At the r²SCAN+rVV10 level, NaAlPo2 (space group I4/mcm) shows an energy above the convex hull of 0.0 meV per atom, a cohesive energy (E_coh) of 3.02 eV atom⁻¹, a D_calc of 6.28 g/cm3 and a formation energy with SOC of -0.480 eV atom⁻¹.
At the r2SCAN meta-GGA level, full-Heusler Fe2CrGa shows a DOS at the Fermi level of 0.53 per eV per atom.
At the r²SCAN+rVV10 level, C6H18Cl4P2Re (space group P2_1/c) shows a saturation magnetisation μ_0M_s of 0.099 T.
At the r2SCAN meta-GGA level, TlNpO4 (space group C2/c) shows an avg. Bader charge (Tl) of 0.86 e, an avg. Bader charge (Np) of 2.95 e and an avg. Bader charge (O) of -0.95 e.
At the r2SCAN meta-GGA level, Ag3Bi3SnS8 (space group R-3m) shows a basal-plane hole effective mass of 0.32 m_0 and a hole effective mass along [001] of 0.55 m_0.
According to r²SCAN+rVV10, CsBiCuTe3 (space group P2_1/m) has a cell volume per atom of 36.6 Å³ per atom.
According to r²SCAN+U+rVV10, Rb3CuHg2Cl9 (space group C2/m) has a number of electrons in occupied 3p states per Cl atom of 5.6 and a VBM-referenced center of mass of the occupied Cl 3p partial DOS of -2.03 eV.
At the HSE06 hybrid DFT level, Cd3O2Cl2 (space group P21/c) shows a calculated VBM–CBM gap of 2.68 eV.
According to r2SCAN meta-GGA, TiNb6Mo2 (space group C2/m) has a Fermi-level DOS projected onto Ti 3d orbitals (per eV per Ti atom) of 1.09, a Fermi-level DOS projected onto Nb 4d orbitals (per eV per Nb atom) of 1.00 and a Fermi-level DOS projected onto Mo 4d orbitals (per eV per Mo atom) of 0.81.
At the r2SCAN meta-GGA level, V2RhPd3 (space group Pmm2) shows a logarithmic volume derivative of the magnetic moment of 4.27 and an inverse volume compressibility of 190 GPa.
According to r²SCAN shifted to the HSE06 gap, Cs4(HSeO4)(HSO4)3 (space group P1) has a direct absorption edge (α = 1 μm⁻¹) of 6.94 eV, a calculated excess of the optical onset over the energy gap of 0.63 eV, a direct absorption edge (α = 10 μm⁻¹) of 8.01 eV, a direct absorption coefficient at 589 nm of 0.00 per μm and a theoretical maximum power conversion efficiency of a 0.5 μm thick solar cell from direct absorption of 0.0 %.
According to r2SCAN meta-GGA, Ti3Rh2Zn (space group P4/mmm) has a d_NN(Ti–Rh) of 2.66 Å and a d_NN(Ti–Zn) of 2.71 Å.
At the r²SCAN+U+rVV10 level, RuVCl6 (space group P31m) shows an energy above the convex hull of 13 meV per atom and a D_calc of 3.26 g/cm3.
According to r²SCAN+rVV10, Tl3PmAc2Se6 (space group C2/m) has a m_e* of 0.83 m_0.
At the r2SCAN meta-GGA level, ScHf4N4 (space group I4/m) (remark: metallic, and in good metals electrons carry most of the heat) shows a ratio of bulk modulus to shear modulus of 1.59, a longitudinal speed of sound of 5.91 km s⁻¹, a transverse sound velocity of 3.46 km s⁻¹, a mean acoustic wave velocity of 3.83 km s⁻¹, a Θ_D of 487 K and a minimum lattice contribution to the thermal conductivity of 1.3 W/(m K).
At the r²SCAN shifted to the HSE06 gap level, BaSiF6 (space group Fm-3m) shows a direct absorption edge (α = 10 μm⁻¹) of 10.43 eV, a direct absorption coefficient at 589 nm of 0.00 per μm and a theoretical maximum power conversion efficiency of a 0.5 μm thick solar cell from direct absorption of 0.0 %.